Computed values

Task: estimate the HSE06 on r2SCAN geometries result for an O atom (bonded to 1 In and 2 Ga; 2.69 Å from the defect) at an O vacancy holding two H (charge +2; as one H on metal and a hydroxyl; the missing O was bonded to 3 In and 1 Zn; nearest metals Zn at 1.7 Å, In at 2.2 Å, In at 2.3 Å, In at 2.5 Å and Zn at 3.0 Å) in glassy InGaZnO4 (remark: such values missed their lab check; a learned potential made the glass).
Answer: ¹⁷O NMR quadrupolar coupling parameter C_Q -5.01 MHz